Relaxed structures from a DFT study of a free-standing (101) film of 8 cation layers cut from non-polar orthorhombic (Pbcn) Hf0.5Zr0.5O2; indexed on a 4.9 × 5.7 × 5.2 Å cell, Hf and Zr in alternate planes, with 3 H2O taken up on each face per 41 Å² cell

They can include metastable forms, forms that only their symmetry keeps from distorting, and reference structures, such as a clean host or a free molecule. Many lattices were held, and may come from another functional. Learned potentials proposed many of the starting structures, and made any amorphous part.

A film (12 H, 8 Hf, 38 O and 8 Zr atoms), relaxed in r2SCAN+rVV10:
66
Lattice="5.6945 0 0 0 7.185 0 0 0 32.1" pbc="T T F"
H 1.669 4.922 6.985
H 5.238 2.096 7.521
O 1.996 4.496 7.778
H 2.167 2.936 7.902
O 2.235 1.973 8.222
H 3.209 1.781 8.327
O 4.966 1.998 8.437
H 4.292 6.567 9.144
H 4.039 3.449 9.189
O 0.612 6.758 9.456
O 3.442 6.694 9.6
Zr 1.795 5.197 9.72
Hf 0.815 1.526 9.821
O 3.582 3.889 9.938
O 0.671 3.613 10.282
O 5.03 1.546 11.25
O 2.174 1.333 11.4
Zr 4.701 3.62 11.649
Hf 3.8 7.138 11.625
O 2.288 5.653 11.774
O 5.114 5.613 12.007
O 0.596 3.491 13.091
O 3.461 3.269 13.234
Zr 1.793 1.874 13.394
Hf 1.064 5.488 13.403
O 3.417 0.413 13.583
O 0.597 0.27 13.775
O 5.14 5.338 14.864
O 2.295 5.193 15.001
Zr 4.631 0.151 15.212
Hf 3.901 3.747 15.203
O 2.28 2.316 15.395
O 5.126 2.158 15.559
O 0.594 0.059 16.645
O 3.433 7.075 16.828
Hf 1.047 2.042 16.995
Zr 1.78 5.627 16.987
O 3.437 4.197 17.163
O 0.587 4.02 17.341
O 5.122 1.907 18.439
O 2.28 1.787 18.62
Hf 3.873 0.331 18.8
Zr 4.615 3.9 18.798
O 2.267 6.092 18.977
O 5.113 5.931 19.125
O 0.608 3.826 20.181
O 3.465 3.663 20.447
Hf 0.988 5.818 20.549
Zr 1.816 2.257 20.597
O 3.504 0.81 20.773
O 0.678 0.617 20.98
O 5.135 5.751 22.005
O 2.245 5.404 22.146
Zr 4.723 0.668 22.387
Hf 4.021 4.13 22.438
O 2.447 2.583 22.613
O 5.26 2.582 22.622
H 1.865 5.711 22.98
H 1.649 2.672 23.157
O 0.907 0.256 23.904
H 1.906 0.372 23.921
O 3.593 0.167 24.007
O 3.741 4.636 24.379
H 3.659 6.44 24.362
H 0.632 0.071 24.806
H 3.662 4.03 25.115

A film (12 H, 8 Hf, 38 O and 8 Zr atoms), relaxed in r2SCAN+rVV10:
66
Lattice="5.6945 0 0 0 7.185 0 0 0 32.2" pbc="T T F"
H 1.662 4.934 6.995
H 5.225 2.108 7.533
O 1.981 4.509 7.792
H 2.154 2.947 7.915
O 2.222 1.984 8.236
H 3.195 1.792 8.34
O 4.953 2.009 8.449
H 4.025 3.463 9.201
H 4.278 6.579 9.159
O 0.598 6.771 9.473
O 3.428 6.707 9.614
Zr 1.782 5.21 9.733
Hf 0.8 1.539 9.835
O 3.569 3.902 9.951
O 0.658 3.626 10.295
O 5.015 1.56 11.263
O 2.16 1.347 11.413
Hf 3.786 7.152 11.639
Zr 4.687 3.634 11.662
O 2.273 5.667 11.788
O 5.099 5.627 12.019
O 0.582 3.506 13.105
O 3.446 3.285 13.246
Zr 1.777 1.887 13.406
Hf 1.049 5.505 13.417
O 3.4 0.427 13.597
O 0.579 0.286 13.785
O 5.123 5.354 14.876
O 2.278 5.208 15.017
Zr 4.613 0.167 15.229
Hf 3.885 3.764 15.213
O 2.269 2.329 15.405
O 5.112 2.175 15.571
O 0.587 0.074 16.647
O 3.424 7.087 16.85
Hf 1.036 2.055 17
Zr 1.769 5.647 17.005
O 3.424 4.214 17.177
O 0.577 4.032 17.355
O 5.116 1.912 18.446
O 2.29 1.816 18.614
Hf 3.86 0.341 18.834
Zr 4.605 3.897 18.8
O 2.237 6.129 18.999
O 5.096 5.934 19.105
O 0.598 3.824 20.191
O 3.433 3.727 20.46
Hf 0.94 5.812 20.55
Zr 1.854 2.272 20.589
O 3.519 0.872 20.802
O 0.66 0.655 20.978
O 5.031 5.773 21.932
O 2.143 5.502 22.198
Zr 4.845 0.717 22.421
Hf 3.895 4.211 22.464
O 2.31 2.701 22.638
O 5.127 2.662 22.699
H 1.706 5.954 22.95
H 1.467 2.815 23.108
O 0.741 0.204 23.792
O 3.427 0.215 24.05
H 2.443 0.391 23.954
O 3.726 4.863 24.402
H 3.509 6.437 24.351
H 0.443 7.051 24.642
H 3.78 4.345 25.205

A film (12 H, 8 Hf, 38 O and 8 Zr atoms), relaxed in r2SCAN+rVV10:
66
Lattice="5.6945 0 0 0 7.185 0 0 0 32.2" pbc="T T F"
H 1.828 5.234 7.009
O 1.791 4.664 7.778
H 2.163 2.837 7.871
H 5.165 2.931 7.979
O 5.097 1.993 8.204
H 4.119 1.815 8.263
O 2.373 2.065 8.437
H 4.229 6.547 9.138
H 3.192 3.124 9.448
O 0.514 6.83 9.497
O 3.392 6.684 9.613
Zr 1.694 5.251 9.73
Hf 0.96 1.545 9.846
O 3.418 3.892 10.032
O 0.587 3.612 10.197
O 5.03 1.552 11.217
O 2.211 1.373 11.419
Zr 4.676 3.574 11.622
Hf 3.834 7.126 11.626
O 2.236 5.741 11.787
O 5.098 5.579 11.987
O 0.598 3.478 13.07
O 3.455 3.284 13.243
Zr 1.796 1.876 13.422
Hf 1.048 5.479 13.401
O 3.435 0.428 13.579
O 0.59 0.271 13.761
O 5.13 5.35 14.864
O 2.284 5.197 15.004
Zr 4.632 0.167 15.214
Hf 3.9 3.762 15.2
O 2.291 2.316 15.405
O 5.136 2.175 15.553
O 0.604 0.072 16.633
O 3.441 7.081 16.837
Hf 1.047 2.053 16.996
Zr 1.784 5.644 16.99
O 3.436 4.21 17.167
O 0.589 4.03 17.344
O 5.127 1.909 18.433
O 2.303 1.812 18.606
Hf 3.872 0.337 18.821
Zr 4.618 3.896 18.789
O 2.252 6.126 18.986
O 5.109 5.932 19.095
O 0.614 3.821 20.177
O 3.448 3.724 20.45
Hf 0.957 5.808 20.537
Zr 1.87 2.271 20.581
O 3.535 0.869 20.79
O 0.678 0.651 20.964
O 5.049 5.771 21.921
O 2.159 5.496 22.184
Zr 4.862 0.715 22.406
Hf 3.916 4.209 22.452
O 2.331 2.699 22.631
O 5.15 2.659 22.679
H 1.723 5.948 22.937
H 1.486 2.812 23.099
O 0.757 0.202 23.78
H 2.455 0.387 23.936
O 3.44 0.212 24.03
H 3.524 6.435 24.333
O 3.76 4.861 24.391
H 0.457 7.051 24.631
H 3.712 4.338 25.191
